With DFT (r2SCAN), we obtain for the point defect Be_{Zn} in chalcopyrite ZnSnAs2 (on 1 of 8 sublattice sites) a substitution energy E_sub of 0.15 eV.
Calculations on Au3Ag4 (#71) with HSE12s yield a density of states within about 0.2 eV of the Fermi energy of 0.203 states/eV per atom.
With DFT (PBEsol), we obtain for a (110)-oriented CoPd2Al3 surface (#123) (film 4.1 angstroms in thickness) a surface energy γ of 1.80 J/m².
With DFT (PBEsol), we obtain for the point defect Vac_{As} (q = 0) in Ta4InC2As (#187) (32-atom host supercell) a density of states within about 0.4 eV of the Fermi energy of 0.395 states/eV per atom.
Calculations on Zn substituting for Si (site 4 of 4) in NbW3Si8 (P4/mmm) (1 in 32) with DFT (r2SCAN) yield an a-axis length of 3.218 Å, a unit-cell parameter c of 15.91 Å, a mean dopant-site bond length (CN = 10) of 2.679 Å and a change in average atomic volume of 0.332 %.
Calculations on Ta2Nb2Ir (#69) with DFT (PBEsol) (remark: doubtful: it relaxed to a cell whose proportions differ from the given one's by over 8%) yield a V/N of 16.8 Å^3/atom.
Calculations on LuBiO2 (#166) with r2SCAN+D3(BJ) (remark: doubtful: it includes the strain energy of another functional's geometry) yield an E_form of -2.63 eV/atom.
With DFT (PBEsol), we obtain for a freestanding sheet of InTaOBr4 (#5) (4L) a calculated band-gap energy of 0.86 eV.
With BEEF-vdW, we obtain for the point defect Ir_{Ga} (q = 0) (10-fold site) in ScIr2Ga4 (#166) (49-atom host supercell) a density of states within about 0.4 eV of the Fermi energy of 0.441 states/eV per atom.
With DFT (PBEsol), we obtain for baryte (BaSO4) a calculated max. energy gap near EF of 6.196 eV and a calculated HOMO-LUMO gap of 6.196 eV.
Calculations on a (110)-oriented HfZr2Ti2N5 surface (#107) (film 8.9 angstroms in thickness) with hybrid DFT (HSE06) yield a calculated band-gap energy of 0.00 eV.
With DFT (PBEsol), we obtain for the point defect Ir_{Ge} in stannite Cu2ZnGeSe4 (#121) (on 1 of 4 sublattice sites) a substitution energy E_sub of 1.81 eV.
With DFT (PBEsol), we obtain for a (001)-oriented NbIrB3 surface (#63) (film 7.9 angstroms in thickness) a vacuum work function of 5.18 eV.
With DFT (PBEsol), we obtain for the point defect Zn_{Al} in a sheet of AlCl3 (on 1 of 8 sublattice sites) a calculated max. energy gap near EF of 5.180 eV and a calculated HOMO-LUMO gap of 0.000 eV.
With DFT (PBEsol), we obtain for cubic double perovskite Ba2ScTaO6 a G_Hill of 101.0 GPa, a VRH Young's modulus of 251.3 GPa, an elastic constant C11 of 306.1 GPa, an elastic constant C12 of 92.15 GPa, an elastic constant C44 of 97.19 GPa and a Hill-averaged Poisson ratio of 0.244.
With DFT (LDA), we obtain for the (010) surface of TiSi (Cmcm) (18.6 Å film) (remark: doubtful: it includes the strain energy of another functional's geometry) a surface energy γ of 2.20 J/m².
With DFT (r2SCAN), we obtain for a (10-10)-oriented Ni2Cu3Al3 surface (#189) (film 5.6 angstroms in thickness) a mean nearest-neighbour distance of 2.460 Å, a z_max − z_min of the slab's atomic positions of 4.343 Å and a separation of the closest pair of atoms of 2.405 Å.
With mBEEF, we obtain for a neutral Ga vacancy in Ba2GaBi5 (I4mm) (32-atom cell) a density of states within about 0.4 eV of the Fermi energy of 0.518 states/eV per atom.
Calculations on the point defect Ti_{Ca} in SrCaCuGe2Si (#69) (on 1 of 4 sublattice sites) with hybrid DFT (HSE06) yield a density of states within about 0.4 eV of the Fermi energy of 0.150 states/eV per atom, a DOS spin polarization near EF of -4.14 %, a net magnetic moment of the simulation cell (spin only) of 1.94 μ_B and a largest local magnetic moment (spin contribution) of 1.726 μ_B.
With r2SCAN+rVV10, we obtain for Ge2Bi3SbTe8 (#6) an E_form of -0.17 eV/atom.
Calculations on a freestanding sheet of Ta6Mo6S11NSe12 with DFT (PBEsol) yield a density of states within about 0.4 eV of the Fermi energy of 0.523 states/eV per atom.
Calculations on a (001)-oriented LaRhSn2 surface (#63) (film 9.2 angstroms in thickness) with rev-vdW-DF2 yield a vacuum work function of 4.16 eV.
Calculations on the point defect Vac_{Ca} (q = 0) (14-fold site) in Ca3Au4Sn (#166) (32-atom host supercell) with DFT (r2SCAN) yield a mean outward displacement of first-shell atoms from the defect site of -0.109 Å and a maximum host-atom displacement of 0.596 Å.
With HISS, we obtain for a (10-11)-oriented La4ZnAl2 surface (#166) (film 8.9 angstroms in thickness) a vacuum work function of 2.99 eV.